Simulation summary

Formula & Symmetry & Case & measured & Theory & Remark & Ionization potential (IP) [eV] \\
\hline
Ga2SeS & P3m1, #156 & 2D sheet, 3L & - & LDA & doubtful & 5.11 \\
InGaSeTe & R3m & sheet, 2 layers & - & LDA & doubtful & 5.05 \\
Pt2Sn2Se7S & - & 2D sheet & - & HSE06@PBE & doubtful: the reference from which the result counts may be unsound & 5.82 \\
(110) 3C-carborundum surface & - & 4.7-Å-thick slab passivated with hydrogen & - & PBE & - & 5.24 \\
bismuth oxyselenide (Bi2O2Se) & I4/mmm, #139 & (101) face, d_slab = 3.7 Å & Bi2O2Se (I4/mmm): ionisation energy 5.1 eV (n-type, valence band level) & HSE06+D3(BJ) & - & 5.58 \\
(11-20) CuPt-ordered Ga2PAs surface & - & d_slab = 5.9 Å & - & LDA & - & 5.39 \\
ZnCl2 & R-3m & sheet, 2 layers & - & RPBE+D3(BJ) & - & 7.80 \\
(001) SnSiO4 surface & P-421m, #113 & d_slab = 11.9 Å & - & PW91 & - & 5.22 \\
(11-20) CdGePAs surface & R3m, #160 & d_slab = 4.1 Å & - & PBE & - & 5.39 \\
(001) ramsdellite manganese(IV) oxide surface & - & d_slab = 9.2 Å & - & PBEsol & not the ground state & 6.48 \\
(010) SnSi2Ge3 surface & Imm2, #44 & 6.1-Å-thick slab passivated with hydrogen & - & HSEsol & - & 4.68 \\
(010) ZnHgCd3Te5 surface & Cm, #8 & d_slab = 4.5 Å & - & PBEsol & - & 5.29 \\
(100) AuPS4 surface & I-4, #82 & d_slab = 16.4 Å & - & PBEsol & - & 5.36 \\
Si3Ge2Sn & P3m1 & (11-20) surface, 8.1 Å film, hydrogen-capped & - & r2SCAN & - & 4.71 \\
diamond (carbon) & - & (110) face, 15.1-Å-thick slab passivated with hydrogen & - & revPBE+D3(BJ) & - & 2.89 \\
(110) SnSSe surface & Imma, #74 & d_slab = 10.6 Å & - & PBEsol & - & 5.82 \\